1. bare Ru(0001), reaction Hf(OtBu)4 → Hf(OtBu)3* + OtBu* (Hf(OtBu)4 = tetrakis(tert-butoxo)hafnium) at a full inhibitor layer of bis(dimethylamino)dimethylsilane (bound by SiMe2(NMe2)2 → SiC6H17N2* + ½ H2; 1.9 per nm²), less one molecule per cell,, 1.57 nm² cell: rev-vdW-DF2//r2SCAN+rVV10 (remark: not checked against measurements) transition-state energy (relative to the separated reactants) 1.85 eV, activation barrier (from the adsorbed state) 3.05 eV, shift of the transition-state energy by the inhibitor (inhibited less uninhibited surface, each at its best site) 3.51 eV